orthorhombic Ca3MgS4 (space group Cmmm, No. 65)
functional: PBE0
calculated minimum direct band gap: 4.282 eV
median optical transition energy: 8.383 eV

trigonal Bi2CN2O2 (space group P-3m1, No. 164)
functional: HSE
calculated minimum direct band gap: 3.354 eV

monoclinic Cu2MgGeS2Se2 (space group C2, No. 5)
functional: HSE
calculated minimum direct band gap: 1.712 eV

triclinic C18H4I4N4S4 (space group P-1, No. 2), under 2 GPa
functional: M06-HF
calculated minimum direct band gap: 6.997 eV

MgTa2S4 (space group Imm2), at 4 GPa
functional: HSE
calculated minimum direct band gap: 0.921 eV

monoclinic KRbCd2Ir2Cl12 (space group C2, No. 5), +2% [100] uniaxial strain, lateral dimensions fixed
functional: HSE
calculated minimum direct band gap: 3.825 eV

orthorhombic CsAgPdSe2 (space group Imm2, No. 44), lattice fixed to that of CsKPdSe2
functional: HSE
calculated minimum direct band gap: 0.954 eV

VCoGe (space group F-43m)
functional: LDA
calculated minimum direct band gap: 1.202 eV

orthorhombic Bi2O2S (space group Pnnm, No. 58), +1% (100) biaxial strain
functional: HSE
calculated minimum direct band gap: 2.104 eV

monoclinic AsOF (space group Cc, No. 9), +3% (100) biaxial strain
functional: PBEsol+D3
calculated minimum direct band gap: 4.246 eV

cubic LiNbRhIn (space group F-43m, No. 216)
functional: LDA
calculated minimum direct band gap: 0.958 eV

Zr2Pt2GaBi (space group I-42d), +1% biaxial strain in the (110) plane
functional: DD-r2SCANH+SOC
calculated minimum direct band gap: 1.113 eV